{"formula": "Rh5PtNi2", "sg": "Cm", "xc": "PET-OMat-S (machine-learned potential)", "formation enthalpy [eV per atom]": 0.02}
{"formula": "ZnHg5Te6", "sg": "P31m", "xc": "hybrid DFT (HSE06)", "remark": "doubtful: it includes the strain energy of another functional's geometry", "formation enthalpy [eV per atom]": -0.32}